Calculated properties

Compound, System, Method, Remark, Thermochemical threshold E_th(0 K) [eV]
gas-phase dissociative attachment (e + WCl5(NCO) → NCO⁻ + WCl5), -, r²SCAN-D4//ωB97X-D3(BJ), not checked against measurements, -0.45
electron-induced loss of a singly charged chlorine cation from gas-phase TaClBr3 leaving neutral TaBr3 and 2 free electrons, -, r²SCAN-D4//ωB97X-D3(BJ), not checked against measurements; a ground state's spin is unsure, 17.59
electron-induced loss of a singly charged bromine cation from gas-phase RuO2Br leaving neutral RuO2 and 2 free electrons, -, PBE0-D3(BJ)//ωB97X-D3(BJ), not checked against measurements, 14.62
the gas-phase dissociative electron attachment e⁻ + N(OH) → N + OH⁻, -, r²SCAN-D4//ωB97X-D3(BJ), not checked against measurements, 1.58
the gas-phase dissociative electron attachment e⁻ + HNSi → NH + Si⁻, parent molecule: iminosilylene, CCSD(T)//ωB97X-D3(BJ), not checked against measurements, 5.09
"gas-phase electron–MgFCl collision process yielding the MgF⁺ fragment ion, a neutral Cl atom and 2 free electrons", -, B2GP-PLYP-D3(BJ)//ωB97X-D3(BJ), not checked against measurements, 12.55
the gas-phase dissociative ionization e⁻ + BCl(NH2) → BCl⁺ + NH2 + 2 e⁻, -, CCSD(T)//ωB97X-D3(BJ), not checked against measurements, 13.89
the gas-phase dissociative electron attachment e⁻ + GaBr3(thf) → GaBr2(thf) + Br⁻, thf: tetrahydrofuran, ωB97M-V//ωB97X-D3(BJ), not checked against measurements, 0.53
gas-phase ion-pair formation e⁻ + MoO2Cl(OiPr) → MoO2Cl⁻ + OiPr⁺ (rearranged) + e⁻, -, ωB97M-V//ωB97X-D3(BJ), not checked against measurements; a ground state's spin is unsure, 7.19
the gas-phase dissociative ionization e⁻ + Mo(CO)2(N2) → Mo(CO)2⁺ + N2 + 2 e⁻, -, B2GP-PLYP-D3(BJ)//ωB97X-D3(BJ), not checked against measurements, 8.59
"gas-phase electron–InH3 collision process yielding the InH2⁺ fragment ion, a neutral H atom and 2 free electrons", -, CCSD(T)//ωB97X-D3(BJ), not checked against measurements, 9.72
electron-induced loss of a singly charged hydrogen cation from gas-phase CH3I leaving neutral CH2I and 2 free electrons, -, PBE0-D3(BJ)//ωB97X-D3(BJ), -, 17.78
the gas-phase dissociative ionization e⁻ + Ga(SiH3) → Ga⁺ + SiH3 + 2 e⁻, -, ωB97M-V//ωB97X-D3(BJ), not checked against measurements, 8.18
dissociative electron capture by V(OH) in the gas phase to form V⁻ and OH, -, r²SCAN-D4//ωB97X-D3(BJ), not checked against measurements, 4.05
gas-phase ion-pair formation e⁻ + Ti(OMe)3(SMe) → Ti(OMe)3⁺ + SMe⁻ + e⁻, -, r²SCAN-D4//ωB97X-D3(BJ), not checked against measurements, 7.76
gas-phase dissociative electron attachment e⁻ + SiMe3I → SiMe3⁻ + I, -, r²SCAN-D4//ωB97X-D3(BJ), not checked against measurements, 2.73
gas-phase dissociative electron attachment e⁻ + B(SiMe3)Cl2 → BCl2 + SiMe3⁻, -, PBE0-D3(BJ)//ωB97X-D3(BJ), not checked against measurements, 2.98
dissociative attachment process e + SnH(NH2)2 → H + Sn(NH2)2⁻ in the gas phase, -, CCSD(T)//ωB97X-D3(BJ), not checked against measurements, 0.90
electron-induced loss of a singly charged fluorine cation from gas-phase IrF2(NH2) leaving neutral IrF(NH2) and 2 free electrons, -, CCSD(T)//ωB97X-D3(BJ), not checked against measurements; a ground state's spin is unsure, 21.07
gas-phase ion-pair formation e⁻ + MgH(iPr) → MgH⁻ + iPr⁺ + e⁻, -, ωB97M-V//ωB97X-D3(BJ), not checked against measurements, 8.62
gas-phase dissociative ionization e⁻ + SiI(OMe)3 → SiI(OMe)2⁺ + OCH3 + 2 e⁻, -, B2GP-PLYP-D3(BJ)//ωB97X-D3(BJ), not checked against measurements, 11.54
electron-impact ion-pair formation from gas-phase RuOBr3 giving RuBr3⁺ and O⁻, -, ωB97M-V//ωB97X-D3(BJ), not checked against measurements; a ground state's spin is unsure, 11.81
"gas-phase electron–InCl2(PH3) collision process yielding the InCl(PH3)⁺ fragment ion, a neutral Cl atom and 2 free electrons", -, ωB97M-V//ωB97X-D3(BJ), not checked against measurements, 10.43
"gas-phase electron–TaH2F collision process yielding the TaHF⁺ fragment ion, a neutral H atom and 2 free electrons", -, r²SCAN-D4//ωB97X-D3(BJ), not checked against measurements, 10.84
electron-impact fragmentation of ZnCl(OH) gas into the positive ion ZnCl⁺ and the negative ion OH⁻, -, B2GP-PLYP-D3(BJ)//ωB97X-D3(BJ), not checked against measurements, 11.29
dissociative attachment process e + SiH2FCl → H + SiHFCl⁻ in the gas phase, -, CCSD(T)//ωB97X-D3(BJ), not checked against measurements, 1.96
dissociative attachment process e + IrOF → F + IrO⁻ in the gas phase, -, CCSD(T)//ωB97X-D3(BJ), not checked against measurements; some of this molecule's thresholds have a large triples correction, 3.33
the gas-phase dissociative electron attachment e⁻ + HfCl3 → HfCl2⁻ + Cl, -, CCSD(T)//ωB97X-D3(BJ), not checked against measurements, 3.75
gas-phase ion-pair formation e⁻ + Ru(cod)(CO)3 → Ru(CO)3⁻ + cod⁺ + e⁻, "cod: 1,5-cyclooctadiene", ωB97M-V//ωB97X-D3(BJ), not checked against measurements, 9.46
"gas-phase electron–GaBrI collision process yielding the GaI⁺ fragment ion, a neutral Br atom and 2 free electrons", -, B2GP-PLYP-D3(BJ)//ωB97X-D3(BJ), not checked against measurements, 10.69
the gas-phase ion-pair formation e⁻ + SiBrI3 → SiBrI2⁺ + I⁻ + e⁻, -, B2GP-PLYP-D3(BJ)//ωB97X-D3(BJ), not checked against measurements, 7.22
gas-phase dissociative electron attachment e⁻ + HfCl4(PMe3) → HfCl4⁻ + PMe3, -, ωB97M-V//ωB97X-D3(BJ), not checked against measurements, -0.13